Formula & Space group & Theory & Result \\
\hline
cesium lithium manganese hydride Cs$_{2}$LiMnH$_{6}$ & #164 & GGA-PBEsol & c$_{13}$ 1.09 GPa; c$_{33}$ 59.99 GPa; c$_{44}$ 6.39 GPa; maximum atom-resolved spin moment 2.051 Bohr magnetons; Poisson's ratio (Hill) 0.254 \\
intermetallic Sc$_{2}$FeCo$_{3}$ & #194 & GGA-PBEsol & c$_{13}$ 93.62 GPa; c$_{33}$ 250.3 GPa; c$_{44}$ 48.80 GPa; maximum atom-resolved spin moment 1.982 Bohr magnetons; Poisson's ratio (Hill) 0.328; isotropic aggregate V$_{P}$ 5.691 km/s \\